* Al2SnO5 (space group Pnnm): derived from DFT (r2SCAN) E$_{g}$ (r2SCAN starting point of G0W0) 3.31 eV